Computed values

When the reaction Si-O + NH3 → Si-NH2 + H-O of one molecule with one Si-O bond in BPSG with an atomic ratio B:P:Si = 3:2:14 (modeled as Si28B6P4O75) (at one 1.65 Å bond picked for a low product, with the attacked Si bonded to 4 O, and the leaving O to 1 P and 1 Si at an angle of 137° to the bond, with the molecule beside it, before it reacts) is calculated with r2SCAN+rVV10 (remark: the glass is a bond-switching model), the d(Si–O) between the attacked and leaving atoms is 1.71 Å, the distance between the attacked Si and the N of the molecule is 1.98 Å, the d(N_molecule–H_transferred) is 1.03 Å and the separation between the departing oxygen and the hydrogen being transferred is 2.57 Å.
We ran r2SCAN+rVV10 on the reaction Si-O + HCl → Si-Cl + H-O of one molecule with one Si-O bond in organosilicate glass (SiCOH) with 25% of its bridges as Si-CH2-Si (Si32C16O48H32 model) (reaction product for one scissile bond of 1.63 Å, chosen for a low-energy TS, Si under attack linked to 2 O and 2 C, leaving-group O linked to 2 Si at 134° to that bond) (remark: the glass is a bond-switching model; the attacked bond doesn't fully break) and found that its d(Si–O) between the attacked and leaving atoms is 1.81 Å, its distance between the attacked Si and the Cl of the molecule is 2.38 Å, its d(Cl_molecule–H_transferred) is 3.65 Å and its separation between the departing oxygen and the hydrogen being transferred is 0.98 Å.
We ran r2SCAN+rVV10 on the reaction Si-O + H2O → Si-OH + H-O of one molecule with one Si-O bond in non-crystalline SiOₓ of composition x = 1.75 (Si40O70 cell) (in the final state of the reaction at Si in 4-fold O coordination, cleaving a typical 1.62 Å bond to O that linked 2 Si at an angle of 127°) (remark: the glass is a bond-switching model) and found that its d(Si–O) between the attacked and leaving atoms is 2.82 Å, its distance between the attacked Si and the O of the molecule is 1.61 Å, its d(O_molecule–H_transferred) is 3.20 Å and its separation between the departing oxygen and the hydrogen being transferred is 0.98 Å.
We ran r2SCAN+rVV10 on the reaction Si-O + H2S → Si-SH + H-O of one molecule with one Si-O bond in organosilicate glass (SiCOH) with two methyl groups to three Si (modelled as Si27C18O45H54) (at one 1.62 Å bond picked as typical, with the attacked Si bonded to 3 O and 1 C, and the leaving O to 2 Si at an angle of 150° to the bond, at the transition state) (remark: the glass is a bond-switching model) and found that its d(Si–O) between the attacked and leaving atoms is 2.19 Å, its distance between the attacked Si and the S of the molecule is 2.30 Å, its d(S_molecule–H_transferred) is 2.12 Å and its separation between the departing oxygen and the hydrogen being transferred is 0.99 Å.
We ran r2SCAN+rVV10 on the reaction Si-O + H2O → Si-OH + H-O of one molecule with one Si-O bond in non-crystalline SiOₓ of composition x = 1.5 (Si44O66 cell) (at one 1.64 Å bond picked for a low transition state, with the attacked Si bonded to 3 O and 1 Si, and the leaving O to 2 Si at an angle of 141° to the bond, in the product) (remark: the glass is a bond-switching model) and found that its d(Si–O) between the attacked and leaving atoms is 2.65 Å, its distance between the attacked Si and the O of the molecule is 1.66 Å, its d(O_molecule–H_transferred) is 1.65 Å and its separation between the departing oxygen and the hydrogen being transferred is 0.98 Å.
We ran r2SCAN+rVV10 on the reaction Si-O + HCl → Si-Cl + H-O of one molecule with one Si-O bond in glassy Si2N2O (product state for one representative 1.64 Å bond, attacked Si coordinated to 1 O and 3 N, leaving O coordinated to 2 Si at 126° to that bond) (remark: a learned potential made the glass; other bonds change too) and found that its d(Si–O) between the attacked and leaving atoms is 3.69 Å, its distance between the attacked Si and the Cl of the molecule is 2.12 Å, its d(Cl_molecule–H_transferred) is 2.66 Å and its separation between the departing oxygen and the hydrogen being transferred is 0.97 Å.
When the reaction Si-O + CH3OH → Si-OCH3 + H-O of one molecule with one Si-O bond in amorphous SiO2 (at one 1.63 Å bond picked for a low transition state, with the attacked Si bonded to 4 O, and the leaving O to 2 Si at an angle of 125° to the bond, in the product) is calculated with r2SCAN+rVV10 (remark: a learned potential made the glass), the d(Si–O) between the attacked and leaving atoms is 3.46 Å, the distance between the attacked Si and the O of the molecule is 1.63 Å, the d(O_molecule–H_transferred) is 1.68 Å and the separation between the departing oxygen and the hydrogen being transferred is 0.98 Å.
When the reaction Si-O + H2O → Si-OH + H-O of one molecule with one Si-O bond in amorphous MgSiO3 (at one 1.62 Å bond picked as typical, with the attacked Si bonded to 4 O, and the leaving O to 2 Si at an angle of 122° to the bond, with the molecule beside it, before it reacts) is calculated with r2SCAN+rVV10 (remark: a learned potential made the glass; other bonds change too), the d(Si–O) between the attacked and leaving atoms is 1.64 Å, the distance between the attacked Si and the O of the molecule is 3.30 Å, the d(O_molecule–H_transferred) is 0.99 Å and the separation between the departing oxygen and the hydrogen being transferred is 1.79 Å.
We ran r2SCAN+rVV10 on the reaction Si-O + H2O → Si-OH + H-O of one molecule with one Si-O bond in fluorine-doped silicate glass (SiOF) with 7 at% F (Si36F8O68 supercell) (in the final state of the reaction at Si in 4-fold O coordination, cleaving a typical 1.62 Å bond to O that linked 2 Si at an angle of 150°) (remark: the glass is a bond-switching model) and found that its d(Si–O) between the attacked and leaving atoms is 3.30 Å, its distance between the attacked Si and the O of the molecule is 1.64 Å, its d(O_molecule–H_transferred) is 1.64 Å and its separation between the departing oxygen and the hydrogen being transferred is 0.98 Å.
We ran r2SCAN+rVV10 on the reaction Si-O + HF → Si-F + H-O of one molecule with one Si-O bond in glassy Al2SiO5 (initial state with the molecule next to one representative site: d(Si–O) = 1.63 Å, ∠Si–O–Si = 170°, attacked Si neighbors 4 O, leaving O neighbors 2 Si) (remark: a learned potential made the glass; other bonds change too) and found that its d(Si–O) between the attacked and leaving atoms is 1.70 Å, its distance between the attacked Si and the F of the molecule is 3.51 Å, its d(F_molecule–H_transferred) is 1.04 Å and its separation between the departing oxygen and the hydrogen being transferred is 1.37 Å.
We ran r2SCAN+rVV10 on the reaction Si-O + HF → Si-F + H-O of one molecule with one Si-O bond in phosphosilicate glass with one P to eight Si (modelled as Si32P4O74) (at one 1.61 Å bond picked as typical, with the attacked Si bonded to 4 O, and the leaving O to 2 Si at an angle of 162° to the bond, at the transition state) (remark: the glass is a bond-switching model; a higher saddle may lie on the way) and found that its d(Si–O) between the attacked and leaving atoms is 1.83 Å, its distance between the attacked Si and the F of the molecule is 1.85 Å, its d(F_molecule–H_transferred) is 1.47 Å and its separation between the departing oxygen and the hydrogen being transferred is 1.02 Å.
We ran r2SCAN+rVV10 on the reaction Si-O + H2O → Si-OH + H-O of one molecule with one Si-O bond in glassy Y2Si2O7 (at one 1.66 Å bond picked as typical, with the attacked Si bonded to 4 O, and the leaving O to 1 Si and 2 Y at angles of 99° and 126° to the bond, at the transition state) (remark: a learned potential made the glass; other bonds change too; a higher saddle may lie on the way) and found that its d(Si–O) between the attacked and leaving atoms is 2.45 Å, its distance between the attacked Si and the O of the molecule is 1.80 Å, its d(O_molecule–H_transferred) is 2.48 Å and its separation between the departing oxygen and the hydrogen being transferred is 0.99 Å.
When the reaction Si-O + HF → Si-F + H-O of one molecule with one Si-O bond in non-crystalline SiO2 with 1 mol of OH per 6 mol of Si (simulation cell Si36O75H6) (in the final state of the reaction at Si in 4-fold O coordination, cleaving a typical 1.61 Å bond to O that linked 2 Si at an angle of 156°) is calculated with r2SCAN+rVV10 (remark: the glass is a bond-switching model; the attacked bond doesn't fully break), the d(Si–O) between the attacked and leaving atoms is 1.88 Å, the distance between the attacked Si and the F of the molecule is 1.68 Å, the d(F_molecule–H_transferred) is 3.19 Å and the separation between the departing oxygen and the hydrogen being transferred is 1.00 Å.
We ran r2SCAN+rVV10 on the reaction Si-O + H2O → Si-OH + H-O of one molecule with one Si-O bond in glassy La2Si2O7 (at one 1.64 Å bond picked as typical, with the attacked Si bonded to 4 O, and the leaving O to 1 Si and 2 La at angles of 95° and 118° to the bond, at the transition state) (remark: a learned potential made the glass; other bonds change too; the highest of 3 saddles; a higher saddle may lie on the way) and found that its d(Si–O) between the attacked and leaving atoms is 2.32 Å, its distance between the attacked Si and the O of the molecule is 1.75 Å, its d(O_molecule–H_transferred) is 2.72 Å and its separation between the departing oxygen and the hydrogen being transferred is 0.97 Å.
When the reaction Si-O + H2O → Si-OH + H-O of one molecule with one Si-O bond in glassy Si4O5N2 (in the final state of the reaction at Si in 4-fold O coordination, cleaving a typical 1.62 Å bond to O that linked 2 Si at an angle of 128°) is calculated with r2SCAN+rVV10 (remark: a learned potential made the glass; other bonds change too), the d(Si–O) between the attacked and leaving atoms is 3.26 Å, the distance between the attacked Si and the O of the molecule is 1.66 Å, the d(O_molecule–H_transferred) is 2.34 Å and the separation between the departing oxygen and the hydrogen being transferred is 0.96 Å.
When the reaction Si-O + HF → Si-F + H-O of one molecule with one Si-O bond in organosilicate glass (SiCOH) with one methyl group to three Si (modelled as Si30C10O55H30) (at one 1.63 Å bond picked for a low transition state, with the attacked Si bonded to 4 O, and the leaving O to 2 Si at an angle of 127° to the bond, with the molecule beside it, before it reacts) is calculated with r2SCAN+rVV10 (remark: the glass is a bond-switching model), the d(Si–O) between the attacked and leaving atoms is 1.63 Å, the distance between the attacked Si and the F of the molecule is 4.46 Å, the d(F_molecule–H_transferred) is 0.95 Å and the separation between the departing oxygen and the hydrogen being transferred is 3.56 Å.